Simulation summary

Task: estimate the DFT (r2SCAN) result for an In atom (bonded to 5 O; 3.18 Å from the defect) at an O vacancy (charge 0; the missing O was bonded to 3 In; nearest metals In at 1.8 Å, In at 1.8 Å, In at 3.0 Å, In at 3.2 Å and In at 3.5 Å) in a-InGaZnO (In:Ga:Zn = 10:1:1) (remark: not checked against measurements; a learned potential made the glass; with the core hole its sign may differ).
Answer: initial-state In 1s binding-energy shift (relative to its element's mean in the defect-free film) -0.09 eV and initial-state In 1s binding-energy shift (relative to the same atom without the defect) 0.05 eV

Task: estimate the DFT (r2SCAN) result for an In atom (neighbours O at 2.12, 2.23, 2.25, 2.25 and 2.32 Å; H at 1.78 Å; nearest metal Zn at 3.06 Å; 1.78 Å from the defect) at interstitial H (charge -1; as H on metal; nearest metals In at 1.8 Å, In at 2.0 Å, In at 2.8 Å, In at 3.0 Å and In at 3.4 Å) in a-InGaZnO (In:Ga:Zn = 3:1:2) (remark: such values missed their lab check, which had only other elements; a learned potential made the glass; usually not the lowest form at this charge; includes a lasting rearrangement of the glass).
Answer: quadrupole coupling C_Q of ¹¹⁵In -280 MHz and field-gradient asymmetry η 0.42

Q: What does r²SCAN+rVV10 give for ZrO<sub>2</sub> (polar orthorhombic, Pca2_1) co-doped with Al on 6.25% and Ce on 3.12% of cation sites, with charge-compensating vacancies on 1.56% of the O sublattice (relaxed lattice parameters and positions (zero stress), one Zr<sub>29</sub>Al<sub>2</sub>CeO<sub>63</sub> SQS, no configurational averaging)?
A: The mean Bader charge of Al is 2.60 e, the mean Bader charge of Zr is 2.69 e, the mean Bader charge of Ce is 2.37 e and the mean Bader charge of O is -1.36 e.

Task: estimate the ωB97M-V/C-PCM//B3LYP-D4 with no outer waters result for the formation of [Ge(C<sub>4</sub>H<sub>3</sub>O<sub>6</sub>)(OH)<sub>3</sub>]²⁻ and 3 H<sub>2</sub>O from [Ge(OH)<sub>6</sub>]²⁻ and C<sub>4</sub>H<sub>6</sub>O<sub>6</sub> in aqueous solution (ligand, in any protonation state: L-tartrate) (remark: not checked against measurements, and ωB97M-V/SMD's mean absolute error on binding constants is 8.1 log units).
Answer: log10 of the equilibrium constant at 25 °C 33.6

Q: What does PBEsol (partly with r²SCAN force constants) + T-matrix and Boltzmann transport give for Sn on C's site in C (Fd-3m) (neutral, 1e20 defects/cm³) (remark: the same calculation in r2SCAN missed its lab check; from a small supercell, whose images affect the defect strongly)?
A: The mean phonon-defect scattering rate from the force-constant change alone (4 THz) is 0.21 ns⁻¹, the mean phonon-defect scattering rate from the force-constant change alone (6 THz) is 1.1 ns⁻¹, the mean phonon-defect scattering rate from the force-constant change alone (8 THz) is 4.2 ns⁻¹, the mean phonon-defect scattering rate from the force-constant change alone (12 THz) is 40 ns⁻¹, the mean phonon-defect scattering rate from the force-constant change alone (16 THz) is 180 ns⁻¹ and the mean phonon-defect scattering rate from the force-constant change alone (24 THz) is 88 ns⁻¹.

Q: What does ωB97X-D3(BJ) give for gaseous Fe(iPr-amd)⁻ (quintet, anion of: (N,N'-diisopropylacetamidinato)iron)?
A: The zero-point energy is 6.619 eV.

Q: What does r²SCAN on a learned potential's geometries give for one additional F atom incorporated in an amorphous Ta<sub>36</sub>Si<sub>14</sub>N<sub>50</sub> matrix (mean across supercells) (remark: a learned potential made the glass)?
A: The mean hop length along the easiest endless path is 1.6 Å.

Q: What does DFT (r2SCAN) give for Zr on Ge's site in diamond-cubic Ge (Fd-3m) (neutral, Zr relaxed off the site)?
A: The on-site force constant of Zr (softest direction) is 4.5 eV/Å², the on-site force constant of Zr (intermediate direction) is 15.7 eV/Å² and the on-site force constant of Zr (stiffest direction) is 15.7 eV/Å².